TaAgTl2S4 [No. 14] by r2SCAN with spin–orbit coupling => valence-band spin-splitting energy 0.00 meV, linear-in-k valence-band spin-splitting parameter 0.00 eV Å, spin-splitting energy ΔE (CB) 0.00 meV, spin-splitting strength α in the conduction band 0.00 eV Å